compound	symmetry	system	theory	theoretical smallest direct gap [eV]	expt.
LaYAl2O6	R32, #155	-3% uniaxial strain along [0001]	r2SCAN meta-GGA	5.112	-
GaScN2	P3m1, #156	-	DFT-LDA	1.448	-
monoclinic AlNbO4	C2/m, #12	+4.5% biaxial strain in the (100) plane	optB86b-vdW	3.508	-
Mg2CdZnO4	Pm, #6	-2% biaxial strain in the (001) plane	PBE0@PBE	3.528	-
BiSbTe3	P3m1	-	HSE06@PBE	0.524	-
CaTiO2Se	P4/mmm	-	MS2	1.434	-
Ti2GeO6	C222, #21	-	GW (G0W0 from PBE)	6.127	-
ZrSi5Ge6	P3m1, #156	-	HSEsol	1.041	-
InAlAsSb	Pmm2, #25	-	GW (G0W0 from PBE)	0.624	-
Pb2HfSnO6	P4/mmm, #123	-	PBE0	4.327	-
Cd5HgS5Se	P3m1	at 0.5 GPa	HSE06@PBE	1.292	-
Ga3Al2P5	R3m, #160	-	DFT-LDA	1.759	-
zinc-blende SiGe	F-43m	at 6 GPa	DFT-LDA	2.375	-
In3Ga5Se6S2	P3m1, #156	+2% biaxial strain in the (0001) plane	r2SCAN+D4	0.819	-
zincblende ZnS	F-43m, #216	-	r2SCAN meta-GGA	2.515	band gap 3.6 eV (β, 0 K)
BaSr2Ti3O9	P4/mmm	+3% uniaxial strain along [110]	DFT-LDA	1.871	-